First-principles data

* the coincidence interface of Rh(111) with Si-terminated 3C-SiC(111), matched at 4:3 surface cells, rotated by 30°, SiC strained by 0.7% and 0.7%: r2SCAN meta-GGA (remark: not checked against measurements; an idealized interface) work of cleaving inside the Rh, leaving its interfacial layer attached 3.78 J/m²
* coherent interface of Rh(111) with Ru(0001), matched at 1:1 surface cells, rotated by 0°, Ru strained by -0.6% and -0.6%: GGA-PBEsol (remark: not checked against measurements; an idealized interface) work of cleaving inside the Rh, leaving its interfacial layer attached 4.70 J/m²
* coincidence interface of Rh(111) with TiN(001), matched at 16:11 surface cells, rotated by 4.3°, TiN strained by 2.4% and -0.8%: RPBE (remark: not checked against measurements; an idealized interface) work of cleaving inside the Rh, leaving its interfacial layer attached 3.06 J/m²
* coincidence interface of Rh(111) with Ta-terminated WC-type TaN(0001), matched at 16:13 surface cells, rotated by 13.9°, TaN strained by 1.5% and 1.5%: RPBE (remark: not checked against measurements; an idealized interface) work of cleaving inside the Rh, leaving its interfacial layer attached 2.70 J/m²
* coincidence interface of Rh(111) with bcc Ta(110), matched at 6:5 surface cells, rotated by 19.5°, Ta strained by -0.4% and -2.4%: RPBE (remark: not checked against measurements; an idealized interface) work of cleaving inside the Rh, leaving its interfacial layer attached 2.69 J/m²
* coincidence interface of Rh(111) with Al-terminated α-Al2O3(0001), matched at 3:1 surface cells, rotated by 30°, Al2O3 strained by -2.2% and -2.2%: GGA-PBEsol (remark: not checked against measurements; an idealized interface; its electronic or magnetic state is unsure) work of cleaving inside the Rh, leaving its interfacial layer attached 5.27 J/m²
* coincidence interface of Rh(111) with two sheets of graphene, matched at 13:16 surface cells, rotated by 13.9°, graphene strained by -1.6% and -1.6%: RPBE+D4 (remark: not checked against measurements; an idealized interface; its dispersion energy is unsure) work of cleaving inside the Rh, leaving its interfacial layer attached 6.33 J/m²